compound & system & functional & remark & result \\
\hline
Au_4 cluster on graphene & energetically best mounded or standing shape & r²SCAN+rVV10 & - & shortest intracluster Au–Au distance 2.50 Å; shortest adsorbate–C(surface) distance 2.29 Å; net atomic charge summed over the cluster, Bader method -0.10 e; net spin magnetization of the cluster by Hirshfeld partitioning 0.0 Bohr magnetons; adhesion energy relative to the free cluster frozen in its supported geometry (positive = bound) 1.44 eV \\
cluster of 4 Au atoms on the bare monoclinic HfO2(-111) surface & energetically best mounded or standing shape & r²SCAN+rVV10 & - & shortest intracluster Au–Au distance 2.51 Å; shortest adsorbate–O(surface) distance 2.06 Å; net atomic charge summed over the cluster, Bader method -0.18 e; net spin magnetization of the cluster by Hirshfeld partitioning 0.0 Bohr magnetons; adhesion energy relative to the free cluster frozen in its supported geometry (positive = bound) 3.90 eV \\
Au cluster with 4 atoms on Ir(111) & energetically best mounded or standing shape & r²SCAN+rVV10 & - & shortest intracluster Au–Au distance 2.68 Å; shortest adsorbate–Ir(surface) distance 2.64 Å; net atomic charge summed over the cluster, Bader method -0.21 e; net spin magnetization of the cluster by Hirshfeld partitioning 0.0 Bohr magnetons; adhesion energy relative to the free cluster frozen in its supported geometry (positive = bound) 8.62 eV \\
gold cluster (n = 4) on a bare TiN(111) substrate with an titanium-terminated surface & energetically best mounded or standing shape & GGA-PBEsol & the slab's magnetism may be an artefact & shortest intracluster Au–Au distance 2.71 Å; shortest adsorbate–Ti(surface) distance 2.66 Å; net atomic charge summed over the cluster, Bader method -2.47 e; net spin magnetization of the cluster by Hirshfeld partitioning 0.0 Bohr magnetons; adhesion energy relative to the free cluster frozen in its supported geometry (positive = bound) 11.37 eV \\
a 3-atom Au cluster on bare θ-TaN(0001), ending in Ta & lowest heaped or upright form & GGA-PBEsol & - & shortest intracluster Au–Au distance 2.64 Å; shortest adsorbate–Ta(surface) distance 2.71 Å; net atomic charge summed over the cluster, Bader method -1.41 e; net spin magnetization of the cluster by Hirshfeld partitioning 0.0 Bohr magnetons; adhesion energy relative to the free cluster frozen in its supported geometry (positive = bound) 8.10 eV \\
Au_2 on Si(111) terminated with 1 ML CH3, counted as one CH3 per top Si atom & energetically best mounded or standing shape & r²SCAN+rVV10 & may include a change of the surface itself & shortest intracluster Au–Au distance 2.47 Å; shortest adsorbate–H(surface) distance 1.98 Å; net atomic charge summed over the cluster, Bader method -0.12 e; net spin magnetization of the cluster by Hirshfeld partitioning 0.0 Bohr magnetons; adhesion energy relative to the free cluster frozen in its supported geometry (positive = bound) 0.84 eV \\
a 2-atom Au cluster on Mo(110) & lowest heaped or upright form & r²SCAN+rVV10 & the heaped form may be barely stable, or a saddle & shortest intracluster Au–Au distance 2.51 Å; shortest adsorbate–Mo(surface) distance 2.64 Å; net atomic charge summed over the cluster, Bader method -0.77 e; net spin magnetization of the cluster by Hirshfeld partitioning 0.0 Bohr magnetons; adhesion energy relative to the free cluster frozen in its supported geometry (positive = bound) 3.73 eV \\
Au cluster with 6 atoms on Al(111) & energetically best mounded or standing shape & r²SCAN+rVV10 & - & shortest intracluster Au–Au distance 2.88 Å; shortest adsorbate–Al(surface) distance 2.48 Å; net spin magnetization of the cluster by Hirshfeld partitioning 0.0 Bohr magnetons; adhesion energy relative to the free cluster frozen in its supported geometry (positive = bound) 12.24 eV \\
a 5-atom Au cluster on Ru(0001) & lowest heaped or upright form & r²SCAN+rVV10 & - & shortest intracluster Au–Au distance 2.74 Å; shortest adsorbate–Ru(surface) distance 2.68 Å; net atomic charge summed over the cluster, Bader method -0.95 e; net spin magnetization of the cluster by Hirshfeld partitioning 0.0 Bohr magnetons; adhesion energy relative to the free cluster frozen in its supported geometry (positive = bound) 11.05 eV \\
a 5-atom Au cluster on bare tetragonal W2N(001), of the β-Mo2N type & lowest flat-lying form & GGA-PBEsol & the surface is metastable, as it has a lower form & shortest intracluster Au–Au distance 2.84 Å; shortest adsorbate–N(surface) distance 2.56 Å; net atomic charge summed over the cluster, Bader method -2.35 e; net spin magnetization of the cluster by Hirshfeld partitioning 0.0 Bohr magnetons; adhesion energy relative to the free cluster frozen in its supported geometry (positive = bound) 14.37 eV \\
Au cluster with 6 atoms on W(110) & minimum-energy surface-parallel geometry & r²SCAN+rVV10 & - & shortest intracluster Au–Au distance 2.88 Å; shortest adsorbate–W(surface) distance 2.65 Å; net atomic charge summed over the cluster, Bader method -2.88 e; net spin magnetization of the cluster by Hirshfeld partitioning 0.0 Bohr magnetons; adhesion energy relative to the free cluster frozen in its supported geometry (positive = bound) 16.07 eV \\
Au_3 cluster on the clean AlN(10-10) surface & minimum-energy surface-parallel geometry & r²SCAN+rVV10 & - & shortest intracluster Au–Au distance 2.58 Å; shortest adsorbate–N(surface) distance 2.13 Å; net atomic charge summed over the cluster, Bader method -0.96 e; net spin magnetization of the cluster by Hirshfeld partitioning 0.6 Bohr magnetons; adhesion energy relative to the free cluster frozen in its supported geometry (positive = bound) 5.86 eV \\